Calculated properties

DD-RSH-CAM gives a gallium vacancy defect in TaPtGa (space group F-43m, no. 216) (remark: further charges may be stable) a charge-state transition level (1+/0) referenced to the VBM of 0.46 eV, a charge-state transition level (1+/0) under the CBM of 0.79 eV, a charge-state transition level (0/1−) referenced to the VBM of 0.56 eV, a charge-state transition level (0/1−) under the CBM of 0.69 eV, a charge-state transition level (1−/2−) referenced to the VBM of 0.74 eV and a charge-state transition level (1−/2−) under the CBM of 0.51 eV.
r2SCAN with HSE06 band edges predicts that a beryllium self-interstitial in ZnBe3Te4 (space group P-43m, no. 215) (remark: further charges may be stable) has a charge-state transition level (2+/1+) referenced to the VBM of 0.96 eV, a charge-state transition level (2+/1+) under the CBM of 1.75 eV, a charge-state transition level (1+/0) referenced to the VBM of 1.39 eV and a charge-state transition level (1+/0) under the CBM of 1.32 eV.
r2SCAN with HSE06 band edges gives a calcium self-interstitial in CaV2O6 (space group C2/m, no. 12) (remark: further charges may be stable) a charge-state transition level (2+/1+) referenced to the VBM of 3.30 eV and a charge-state transition level (2+/1+) under the CBM of 1.20 eV.
HSE06 predicts that a cobalt dopant on a hafnium site in Cu2HfTe2S (space group C2/m, no. 12) (remark: further charges may be stable) has a charge-state transition level (1−/2−) referenced to the VBM of 0.06 eV and a charge-state transition level (1−/2−) under the CBM of 0.35 eV.